Computed values

ωB97M-V//r²SCAN+rVV10 run on (2×1)-reconstructed Si(100) carrying one Br on every dimer atom, etch step (*Si)2(*SiBr)SiBr + HBr(g) → (*Si)(*SiBr)SiBr2 + *SiH (HBr breaking the Si-Si back bond), lateral cell area of 1.18 nm² (remark: not checked against measurements) finished: adsorption energy before reaction (negative if bound) = -0.20 eV, reaction energy (from the separated reactants to the product, at the best site found) = 0.40 eV
r²SCAN+rVV10 run on α-cristobalite SiO2(101) with 4.9 single silanols per nm², reaction O-H* + SiMe3(NEt2) → O-SiMe3* + HNEt2 (first ligand exchange), 1.63 nm² cell (remark: not checked against measurements) finished: adsorption energy before reaction (negative if bound) = -1.02 eV, reaction energy (from the separated reactants to the separated products) = -1.06 eV, reaction energy (from the separated reactants to the adsorbed products, before desorption) = -1.46 eV, desorption energy of the gaseous product = 0.40 eV